DFT results

Calculations on monoclinic Ca3B2P4 [No. 15] with the study of doping limits (r²SCAN, against HSE06's band edges) yield a p-type doping limit above the valence-band top of -0.43 eV and a n-type doping limit below the conduction-band bottom of 0.40 eV.
With the study of doping limits (r²SCAN, against HSE06's band edges), we obtain for orthorhombic ordered Ga0.75Al0.25N [No. 31] a p-type doping limit above the valence-band top of 0.27 eV and a n-type doping limit below the conduction-band bottom of -0.82 eV.
Calculations on orthorhombic Ni3K2S4 [No. 69] with the study of doping limits (r²SCAN, against HSE06's band edges) yield a p-type doping limit above the valence-band top of -1.11 eV and a n-type doping limit below the conduction-band bottom of 0.01 eV.
With the study of doping limits (r²SCAN+rVV10, against HSE06's band edges), we obtain for monoclinic SnNa2S3 [No. 12] a p-type doping limit above the valence-band top of 0.55 eV, a n-type doping limit below the conduction-band bottom of -0.24 eV and a higher doping limit of 0.55 eV.
Calculations on rhombohedral ZnYAsO [No. 166] with the study of doping limits (r²SCAN, against HSE06's band edges) yield a p-type doping limit above the valence-band top of -0.96 eV and a n-type doping limit below the conduction-band bottom of 0.60 eV.
Calculations on Li4MgGe2Se7 [Cc] with the study of doping limits (r²SCAN, against HSE06's band edges) yield a p-type doping limit above the valence-band top of 0.75 eV, a n-type doping limit below the conduction-band bottom of 1.21 eV and a lower doping limit of 0.75 eV.
With the study of doping limits (r²SCAN, against HSE06's band edges), we obtain for rhombohedral Zn15OsC16O48 [No. 148] a p-type doping limit above the valence-band top of -2.17 eV and a n-type doping limit below the conduction-band bottom of 3.60 eV.
With the study of doping limits (r²SCAN+rVV10, against HSE06's band edges), we obtain for orthorhombic ordered Mg0.5Zn0.5Se [No. 33] a p-type doping limit above the valence-band top of -0.05 eV and a n-type doping limit below the conduction-band bottom of 0.09 eV.
With the study of doping limits (r²SCAN+rVV10, against HSE06's band edges), we obtain for orthorhombic CuK2P [No. 63] a p-type doping limit above the valence-band top of -0.76 eV and a n-type doping limit below the conduction-band bottom of 0.13 eV.
With the study of doping limits (r²SCAN+rVV10, against HSE06's band edges), we obtain for tetragonal GaKSb4Si2Se12 [No. 112] a p-type doping limit above the valence-band top of 1.11 eV, a n-type doping limit below the conduction-band bottom of 0.84 eV and a lower doping limit of 0.84 eV.
With the study of doping limits (r²SCAN, against HSE06's band edges), we obtain for KLa2AgTe4 [P21/c] a p-type doping limit above the valence-band top of 0.82 eV, a n-type doping limit below the conduction-band bottom of 0.70 eV and a lower doping limit of 0.70 eV.
With the study of doping limits (r²SCAN, against HSE06's band edges), we obtain for zinc-blende magnesium selenide a p-type doping limit above the valence-band top of 0.38 eV and a n-type doping limit below the conduction-band bottom of -0.75 eV.